Tl2NiNp3O12 in C2/m was studied in r²SCAN, where its formation energy per atom equals -2.26 eV/atom.
Within r²SCAN, Sr2PdCu4Ge3 in P-4m2 is found to have a Ge 4p orbital occupancy per atom of 3.5 and a DOS-weighted average of E − E_F over occupied Ge 4p states of -2.68 eV.
Within r²SCAN, Mg2Pt3Si2 in R3m is found to have a minimum Mg–Pt interatomic distance of 2.52 Å and a minimum Pt–Si interatomic distance of 2.56 Å.
Within r²SCAN, Ca7Rh20B14 in Fmmm is found to have a Rh 4d orbital occupancy per atom of 8.3, a DOS-weighted average of E − E_F over occupied Rh 4d states of -3.25 eV, a B 2p orbital occupancy per atom of 2.4 and a DOS-weighted average of E − E_F over occupied B 2p states of -4.31 eV.
Within r²SCAN, Ca2PdGa in P21/m is found to have a Ca 3d partial density of states at the Fermi level per eV per Ca atom of 0.32, a Pd 4d partial density of states at the Fermi level per eV per Pd atom of 0.19, a Ga 4s partial density of states at the Fermi level per eV per Ga atom of 0.027 and a Ga 4p partial density of states at the Fermi level per eV per Ga atom of 0.83.
LaZrNi8B2 in P6/mmm was studied in r²SCAN, where its main component V_zz of the EFG tensor at La equals 3.78 ×10²¹ V/m², its lanthanum electric field gradient (EFG) asymmetry parameter equals 0.00, its unsigned quadrupole coupling constant (QCC) of La equals 18.9 MHz, its highest nuclear quadrupole resonance frequency of lanthanum equals 4.04 MHz, its main component V_zz of the EFG tensor at Zr equals 6.49 ×10²¹ V/m² and its zirconium electric field gradient (EFG) asymmetry parameter equals 0.00.
Sn2Se3 in R-3m was studied in HSE06, where its theoretical E_gap equals 0.00 eV.
Within r²SCAN, ReBe22 in Fd-3m is found to have a plasma frequency ω_p of 3.73 eV, an RMS Fermi velocity of 5.08 ×10⁵ m/s and a ρ_0 × λ of 20.1 ×10⁻¹⁶ Ω m².
FeZr2F11 in Ibam was studied in r2SCAN+U shifted to the HSE06 gap, where its direct absorption onset at α = 1 μm⁻¹ equals 5.16 eV, its theoretical onset–gap separation (E_onset − E_gap) equals 0.03 eV, its direct absorption onset at α = 10 μm⁻¹ equals 5.74 eV, its absorption coefficient at 589 nm from direct transitions equals 0.00 per μm and its ideal solar conversion efficiency of a 0.5 micron thick PV cell without phonon-assisted absorption equals 0.0 %.
Within HSE06, CsCeNiS3 in Cmcm is found to have a theoretical smallest direct gap of 1.58 eV.
platinum diselenide in R-3m was studied in r2SCAN+rVV10, where its electron DOS effective mass equals 1.3 m₀, its conduction-band effective DOS at room temperature equals 3.8e+19 cm^-3, its ΔE to next CB equals 0.67 eV, its hole effective mass equals 0.78 m₀, its effective hole mass for density of states calculations equals 1.8 m₀ and its 300 K effective density of valence-band states N_V equals 6e+19 cm^-3.
Ca3Au2Bi in P-3m1 was studied in r²SCAN, where its unscreened Drude ħω_p equals 2.56 eV, its lowest principal unscreened plasma frequency equals 1.98 eV, its position of the lowest plasmon resonance equals 10.83 eV, its localized surface plasmon resonance quality factor −ε_1/ε_2 at 633 nm equals 0.30, its absorptance averaged over the solar spectrum in the opaque limit equals 45 % and its T_vis of a 10 nm film equals 33 %.